Calculated properties

Calculations on Pd_{Mg} in MgO (charge -1, spin 1/2, about D4h symmetry, nucleus: Pd with 6 O at 2.24 to 2.38 Å, part of the defect and with the most spin) with DD-PBE0 on HSE06 geometries (remark: transition-metal guests' couplings missed their lab check; the orbital term is left out, and may be large) yield a ¹⁰⁵Pd isotropic hyperfine coupling constant A_iso of 136 MHz and an anisotropic hyperfine parameter b for ¹⁰⁵Pd (A∥ = a + 2b) of 46.1 MHz.